PdNb [#12], (100) facet, d_slab = 13.6 Å; r²SCAN; surface energy γ: 1.94 J/m^2
CuAu [#221], (110) facet, d_slab = 10.8 Å; rev-vdW-DF2 (remark: doubtful: it includes the strain energy of another functional's geometry); surface energy γ: 1.32 J/m^2